Simulation summary

crystal	theory	remark	result
the gas-phase protolysis W(NH2)2F4 + NH3 → W(NH2)3F3 + HF	PBE0-D3(BJ)//ωB97X-D3(BJ)	the same calculation in ωB97M-V missed its lab check on activation energies	activation enthalpy at 298 K (from separated reactants, singlet path) 65.8 kJ/mol
gas-phase abstraction Ti(CH3)2Cp2 + Cl → Ti(CH2)(CH3)Cp2 + HCl	r²SCAN-D4//ωB97X-D3(BJ)	the same calculation in ωB97M-V missed its lab check on activation energies; the saddle lies below the separated products	activation enthalpy at 298 K (from separated reactants, doublet path) -88.9 kJ/mol